DFT results

When the band of the antisymmetric C-H stretch of CH3 bonded to Si (6 modes per cell) at the reacting site before the step O-SiMe3* + WF6 → O-WF5* + SiMe3F (earlier: SiMe3(NMe2) binds at O-H and loses NMe2 as HNMe2) on α-cristobalite SiO2(101) with 4.9 single silanols per nm² (1.6 nm² cell) is calculated with r2SCAN+rVV10 (remark: not checked against measurements), the infrared intensity (per cell, field normal to the surface) is 17 km/mol.